DFT results

AM05 predicts that CuAuSn (space group I4/mmm) has a mean atomic volume of 17.6 Å³ per atom.
TM gives PtPbSeTe (space group No. 38) (remark: doubtful: it includes the strain energy of another functional's geometry) a heat of formation of -0.14 eV/atom.
AM05 gives Hf$_{2}$InN (space group No. 194) an electronic density of states near the Fermi level (within about 0.2 eV) of 0.354 states/eV per atom.
DFT (r2SCAN) gives Sc$_{2}$SbSe (space group No. 123) a theoretical E$_{g}$ of 0.00 eV.